[B3LYP-D4/C-PCM] Si-Si bond scission (Si cluster model: Si(SiH₃)F₂-SiH₃, etchant: HF + H₃O⁺, solvent: water), reactants plus 3 explicit H2O, preformed etchant complex conc. 1 M, associative mechanism (remark: this method missed its lab check): Gibbs energy rise at 25 °C (between the two points that set ωB97M-V's barrier) = 132.3 kJ/mol
[B3LYP-D4/C-PCM] Si–Si bond breaking by F⁻ attack on Si(SiH₃)₂(OH)-SiH₃ in water (cluster model for Si), associative pathway, 2 additional explicit waters, etchant concentration 1 mol/L (remark: this method missed its lab check): Gibbs energy rise at 25 °C (between the two points that set ωB97M-V's barrier) = 72.4 kJ/mol
[B3LYP-D4/C-PCM] aqueous Si(NH₂)₃-N(CH₃)SiH₃ + HF reaction (Si–N cleavage, SiCN cluster model), associative pathway, 3 additional explicit waters, etchant concentration 1 mol/L (remark: this method missed its lab check; probably overstates the barrier, as another protonated group would leave first; ωB97M-V's Si-N barriers are far below those from measured etch rates): Gibbs energy rise at 25 °C (between the two points that set ωB97M-V's barrier) = 44.0 kJ/mol
[B3LYP-D4/C-PCM] Si–Sn bond cleavage in SiF₃-SnH₃ (a cluster model of SiGeSn) by HF₂⁻ in aqueous solution, associative pathway, 3 additional explicit waters, etchant concentration 1 mol/L (remark: this method missed its lab check; rough, as its top isn't a saddle): Gibbs energy rise at 25 °C (between the two points that set ωB97M-V's barrier) = 30.5 kJ/mol
[B3LYP-D4/C-PCM] the aqueous cleavage of the Si-Cl bond of SiCl2(OH)-Cl by acid hydrolysis with H3O⁺, 3 further explicit waters, etchant at 1 mol/L, associative path (remark: this method missed its lab check; probably too high, as the hydronium must stay beside the bond): Gibbs energy rise at 25 °C (between the two points that set ωB97M-V's barrier) = 78.0 kJ/mol
[B3LYP-D4/C-PCM] Si–O bond cleavage in Si(OH)F₂-OSiH₃ (a cluster model of SiO₂) by HF₂⁻ in aqueous solution, 1 further explicit water, etchant at 1 mol/L, associative path (remark: this method missed its lab check; with so few waters the separated reactants lie too high, so the etchant seems too reactive): Gibbs energy rise at 25 °C (between the two points that set ωB97M-V's barrier) = 46.2 kJ/mol
[B3LYP-D4/C-PCM] breaking of the Si-N bond by OH⁻(aq) in SiN_x modeled as the cluster Si(NH₂)₂(OH)-NHSiH₃, 1 further explicit water, etchant at 1 mol/L, associative path (remark: this method missed its lab check; with so few waters the separated reactants lie too high, so the etchant seems too reactive; ωB97M-V's Si-N barriers are far below those from measured etch rates): Gibbs energy rise at 25 °C (between the two points that set ωB97M-V's barrier) = 70.6 kJ/mol
[B3LYP-D4/C-PCM] hydrolysis of the Si–O bond in the SiO₂ cluster model Si(OSiH₃)₂Cl-OSiH₃ by H2O in aqueous solution, +3 explicit H2O, pure H2O, associative (remark: this method missed its lab check): Gibbs energy rise at 25 °C (between the two points that set ωB97M-V's barrier) = 78.6 kJ/mol
[B3LYP-D4/C-PCM] Si–Sn oxidation reaction between HO₂⁻ and the SiH₃–SnH₃ molecular cluster model of SiGeSn in aqueous solution, extra explicit H2O: 3, etchant: 1 mol/L, reaction type: multistep oxidation (remark: this method missed its lab check): Gibbs energy rise at 25 °C (between the two points that set ωB97M-V's barrier) = 45.1 kJ/mol
[B3LYP-D4/C-PCM] Si–C bond oxidation by H₂O₂ in aqueous solution for the SiF₃-CH₃ cluster model of low-k organosilicate glass, extra explicit H2O: 3, etchant: 1 mol/L, reaction type: multistep oxidation (remark: this method missed its lab check): Gibbs energy rise at 25 °C (between the two points that set ωB97M-V's barrier) = 116.8 kJ/mol
[B3LYP-D4/C-PCM] the aqueous cleavage of the Ge-H bond of GeH2(SiH3)-H (a cluster model of SiGe) by HF, 3 further explicit waters, etchant at 1 mol/L, direct path with no adduct (remark: this method missed its lab check; ωB97M-V's barriers for Ge and SiGe are far above those from measured etch rates): Gibbs energy rise at 25 °C (between the two points that set ωB97M-V's barrier) = 145.6 kJ/mol
[B3LYP-D4/C-PCM] the aqueous cleavage of the Si-C bond of Si(OH)3-CH2OH (a cluster model of a low-k film, as made or after a plasma) by water, 3 further explicit waters, in pure water, associative path (remark: this method missed its lab check): Gibbs energy rise at 25 °C (between the two points that set ωB97M-V's barrier) = 180.7 kJ/mol